DFT results

Within r²SCAN+rVV10, the reaction Si-Si + CH3OH → Si-OCH3 + H-Si of one molecule with one Si-Si bond in a-Si:H (10% H, H12Si108 cell) (at one 2.43 Å bond picked for a low product, with the attacked Si bonded to 4 Si, and the leaving Si to 4 Si at angles of 62°, 91° and 119° to the bond) (remark: barely checked against measurements; a learned potential made the glass; other bonds change too; probably about 0.2 eV too low, to judge by coupled cluster on molecules; next to no barrier is left with zero-point energy; a higher saddle may lie on the way) is found to have an energy barrier relative to the most stable pre-reaction complex at the bond of 0.09 eV.
Within HSE06 ΔSCF on r²SCAN+rVV10 geometries, a Ti atom (bonded to 4 Cl, and to 2 F of the surface) of intact adsorbed TiCl4 on fluorinated monoclinic HfO2(-111) with a surface F density of 18.3 × 10¹⁴ cm⁻² (coverage 0.76 × 10¹⁴ cm⁻²) (remark: not checked against measurements; the surface is metastable, as it has a lower form; partly dissociated, with a bond stretched by over 18%; a bond of the surface opens; less sure for a transition metal in a compound) is found to have a Ti 2p3/2 XPS peak shift in binding energy, referenced to Ti with 4 bonded Cl neighbours in TiCl4 vapour of -0.06 eV.